Computed values

| crystal | symmetry | measured | method | incompressibility [GPa] |
|---|---|---|---|---|
| diamond cubic Si | Fd-3m | bulk modulus 98 GPa (diamond) | DFT-LDA | 96 |
| Be3ZnO4 | Amm2 | - | SevenNet-0 (machine-learned potential) | 167 |